First-principles data

* t-Te, +1% uniaxial strain along [1-100]: r²SCAN+D4 calculated smallest direct gap 0.469 eV; vs lab value: unstrained Te (hexagonal, P3121): band gap = 0.33 eV
* Na2FeVF7 (Ima2): PBE+U lattice constant a 10.68 Å, lattice constant b 7.691 Å, lattice constant c 7.377 Å
* GeBiSbSe₄, freestanding sheet: DFT (PBE) mean distance to the nearest neighbour 2.725 Å, height between the outermost atoms 10.35 Å, lattice constant a 4.087 Å, lattice constant b 7.178 Å, mean distance from the Se site to its first shell of neighbours 2.940 Å
* Pt₅Pd₃Pb₂Ge₂ (Pmm2), at 4.5 GPa: AM05 density of states within about 0.4 eV of the Fermi level 0.400 states/eV per atom
* Li₂FeCo₃O₈ (R3m): DFT (PBE) formation energy -1.3 eV/atom
* MgZn₂O₃ (P3̄m1), at 3 GPa: PBE+D4 (remark: without LO-TO splitting) highest zone-center phonon frequency 567 cm-1
* In3GaS4 (I-42m): PET-MAD-S 1.6 (machine-learned potential) (remark: without LO-TO splitting) highest zone-center phonon frequency 357 cm-1
* ordered In₀.₈Ga₀.₂P (Cm), -1.5% biaxial strain in the (010) plane: DFT-LDA volume 23 Å³/atom
* ZnSc₂O₄ spinel: DFT-LDA elastic constant C44 93.77 GPa, Poisson's ratio (Hill average) 0.303, longitudinal speed of sound in a polycrystal 7.888 km/s, transverse speed of sound in a polycrystal 4.190 km/s, elastic Debye temperature 618.6 K
* ZrCu (Pm-3m): PW91 elastic constant C44 50.35 GPa, Poisson's ratio (Hill average) 0.388, longitudinal speed of sound in a polycrystal 4.750 km/s, transverse speed of sound in a polycrystal 2.029 km/s, elastic Debye temperature 264.1 K; vs lab value: ZrCu (amorphous): Poisson's ratio = 0.36 (293 K), transverse speed of sound = 1.98 km/s (ultrasonic velocity), Debye temperature = 231 K
* Co3Fe (Pm-3m): CHGNet 0.3.0 (machine-learned potential) volume 11 Å³/atom
* Hf₃SnO₈ (Immm): r2SCAN meta-GGA lowest optical phonon at the zone centre (negative if imaginary) 64.99 cm⁻¹, mean electronic relative permittivity 4.278, long-wavelength refractive index (mean over directions) 2.068
* Na₆PBi (P6̄m2), +2.25% biaxial strain in the (0001) plane: WC volume 28 Å³/atom
* SnSiO4 (I-4), on the lattice of GeSiO4: DFT (PBEsol) mean distance to the nearest neighbour 1.684 Å, mean distance from the Sn site to its 4 nearest neighbours 1.942 Å
* TiC₃O₈ (C2): r2SCAN meta-GGA mean distance from the Ti site to its 4 nearest neighbours 1.876 Å
* zinc-blende GaN (F4̄3m): r2SCAN meta-GGA calculated band gap 2.2 eV; vs lab value: band gap = 3.3 eV (zincblende, 0 K, direct)
* BaAl₂ZrO₆ (R32): HSE06 hybrid DFT calculated smallest direct gap 4.596 eV
* NbW3S8, sheet: r2SCAN meta-GGA work function 5.9 eV
* Au2PdAg (F-43m): DFT (PBEsol) volume 16 Å³/atom
* SbNbS₄ (Cmmm): DFT-LDA volume 22 Å³/atom
* ordered AlSe₀.₇₅S₀.₂₅ (P3m1): PBE+D2 mean electron effective mass 0.77 m_e
* La₂BiAlO₆ (P4/mmm): DFT (PBEsol) density 7.268 g/cm³, mean distance to the nearest neighbour 2.115 Å, lattice constant a 4.160 Å, lattice constant c 8.052 Å, mean distance from the Bi site to its 6 nearest neighbours 2.140 Å
* MoWS4, sheet: DFT-LDA calculated smallest direct gap 1.811 eV
* InGa3P3Sb (Pmm2): PW91 calculated band gap 0.0 eV